DFT results

r2SCAN+U run on NiPd(BO3)2 [R-3] finished: volume per atom = 9 Å³/atom